Computed values

Formula; Case; Theory; Aluminum-27 nuclear quadrupole coupling eQV_zz/h [MHz]; Local spin population from Voronoi analysis [electrons]
AlN; complex formed by a Ca atom occupying an Al lattice site and a Zr atom occupying an Al lattice site, charge -1, spin 1/2, about Cs symmetry, nucleus: Al with 4 N at 1.87 to 1.92 Å, 3.0 Å from the atom with the most spin; DD-PBE0 on HSE06 geometries; -2.73; 0.018